Crystal  Space group  System  Method  Remark  Result  experiment
ordered AuAl₁.₂₅In₀.₇₅  P-42m, no. 111  -  PET-OMat-S (machine-learned potential)  without LO-TO splitting  highest Γ-point phonon frequency 277 cm^-1  -
Nb₃MoO₈  C222, no. 21  -  DFT (PBE)  -  computed electronic band gap 0.00 eV  -
TaGeC₂  P3m1, no. 156  P3m1 order with 38% unlike pairs  r2SCAN meta-GGA  -  atomic volume 13.1 A^3/atom  -
KLaNb2O6  P4/mmm  -  DFT (PBE)  -  elastic constant C33 378.4 GPa; elastic constant C44 64.15 GPa  -
CuAu-ordered InGaSb2  P-4m2  -  PET-OMat-S (machine-learned potential)  -  atomic volume 33.2 A^3/atom  -
LiAuTe  Fddd, no. 70  -  DFT (PBE)  -  atomic volume 27.0 A^3/atom  -
AgIn₃O₂  R-3m, no. 166  -  DFT-LDA  -  atomic volume 20.0 A^3/atom  -
W₈CoNiSi₂  P422, no. 89  -  r2SCAN meta-GGA  -  DOS within ~0.4 eV of E_F 0.491 states/eV per atom  -
ordered Ta₀.₅Nb₀.₅Bi  Imm2, no. 44  -  PET-MAD-S 1.6 (machine-learned potential)  -  incompressibility 122 GPa  -
IrCo  R-3m, no. 166  -  DFT (PBEsol)  not the ground state  atomic volume 12.4 A^3/atom  -
Nb₃Ag  P2/m, no. 10  -  DFT (PBEsol)  -  formation energy per atom 0.14 eV per atom  -
ordered In₀.₅Al₀.₅N  P3m1, no. 156  +1% biaxial strain in the (0001) plane  DFT (PBE)  doubtful  orientationally averaged electronic relative permittivity ε_r,∞ 6.409; orientationally averaged refractive index in the long-wavelength limit 2.532  -
tellurium-I  -  +2% uniaxial strain along [1-100], other dimensions held  PBE+D3(BJ)  -  strain energy per atom 2.136 meV/atom; longitudinal stress in uniaxial tension (+) or compression (−) 1.019 GPa  -
Bi₂FeAlO₆  R-3, no. 148  +2% biaxial strain in the (0001) plane  LDA+U  -  directionally averaged hole effective mass (harmonic mean) 1.118 m_0; largest on-site spin moment 4.204 μB; strain energy per atom 10.17 meV/atom; mean in-plane normal stress in the tension-positive convention 7.038 GPa  -
IrCuAl₅  Cm, no. 8  -  r2SCAN meta-GGA  -  formation energy per atom -0.36 eV per atom  -
Ni  Fm-3m  -  r2SCAN meta-GGA  -  ρ 9.248 g cm⁻³; mean nearest-neighbour (NN) spacing 2.461 Å; a-axis lattice constant 3.480 Å; average nearest-neighbor distance at the 12-coordinate Ni site 2.461 Å  density = 8.9 g/cm³ (fcc, 298 K), a = 3.524 Å (fcc)
CsCl-type CoFe  -  -2.4% biaxial strain in the (001) plane  DFT (PBEsol)  -  lowest optical phonon frequency at Γ (imaginary shown as negative) 255.2 cm^-1  -
β1-trinickel silicide  -  +1.2% biaxial strain in the (111) plane  DFT (PBEsol)  -  atomic volume 10.5 A^3/atom  -
Co₂HfPt₂  I4/mmm, no. 139  -  LDA (VWN)  -  DOS within ~0.2 eV of E_F 0.926 states/eV per atom; spin polarisation in the vicinity of the Fermi level -50.05 %; largest on-site spin moment 1.535 μB  -
CrGe₂S₃  Immm, no. 71  +2.4% uniaxial strain along [001]  SevenNet-l3i5 (machine-learned potential)  doubtful: it relaxed to a cell whose proportions differ from the given one's by over 8%  strain energy per atom 0.908 meV/atom; longitudinal stress in uniaxial tension (+) or compression (−) 0.658 GPa  -
ordered MoS₁.₅Se₀.₅  P-6m2, no. 187  -  optB88-vdW  -  formation energy per atom -0.99 eV per atom  -
Mg₂TlAlCl₈  Cmmm, no. 65  at 1.5 GPa  HSE06@PBE  -  computed minimum direct energy gap 3.674 eV  -
ordered In₀.₅Ga₀.₂₅Al₀.₂₅P  R3m, no. 160  -1.2% uniaxial strain along [11-20]  GFN1-xTB (tight binding)  -  strain energy per atom 0.933 meV/atom; longitudinal stress in uniaxial tension (+) or compression (−) -1.037 GPa  -
SrMnSi₂  I4/mmm, no. 139  at 4 GPa  DFT (PBE)  -  DOS within ~0.2 eV of E_F 0.661 states/eV per atom; spin polarisation in the vicinity of the Fermi level -29.98 %; largest on-site spin moment 2.111 μB  -
Sc3V3N8  P-6  -  PET-OMAD-S (machine-learned potential)  -  lowest optical phonon frequency at Γ (imaginary shown as negative) 66.41 cm^-1  -
CsCu₂Br₃  Cmcm, no. 63  -  DFT (PBEsol)  -  directionally averaged hole effective mass (harmonic mean) 1.866 m_0  -
NbSnS₂Se₂  P3m1, no. 156  +1.6% biaxial strain in the (0001) plane  vdW-DF-cx  -  DOS within ~0.2 eV of E_F 0.458 states/eV per atom  -
ordered KSnAs₀.₅Sb₀.₅  P3m1, no. 156  +1% uniaxial strain along [1-100]  PET-OMAD-S+D3(BJ) (machine-learned potential)  -  strain energy per atom 0.347 meV/atom; longitudinal stress in uniaxial tension (+) or compression (−) 0.364 GPa  -
ordered PbSe₀.₈₇₅Te₀.₁₂₅  C2/m, no. 12  +2% biaxial strain in the (100) plane  r2SCAN meta-GGA  -  atomic volume 30.7 A^3/atom  -
AlGaCdS4  -  sheet  HSE06 hybrid DFT  doubtful: this k-mesh is coarse for a metal  vacuum work function 6.95 eV  -
TaNbO₅  Pmn2₁, no. 31  -3% uniaxial strain along [001]  r2SCAN meta-GGA  -  atomic volume 13.8 A^3/atom  -
ScSb3SeTe5  Cm  -  PBE+D3(BJ)  -  ρ 6.420 g cm⁻³; mean nearest-neighbour (NN) spacing 2.863 Å; a-axis lattice constant 14.40 Å; lattice parameter b 4.095 Å; c-axis lattice parameter 9.921 Å; lattice parameter β (conventional cell) 94.92 °  -